BrCaClH4O2 (space group #8); DFT (PBEsol); mean interatomic distance between bromine and its 2 nearest neighbouring atoms: 2.235 angstrom; mean interatomic distance between chlorine and its 2 nearest neighbouring atoms: 2.191 angstrom
ordered Pb2CdO2Br0.5Cl1.5 (space group #1); r2SCAN+rVV10; mean interatomic distance between bromine and its 2 nearest neighbouring atoms: 2.860 angstrom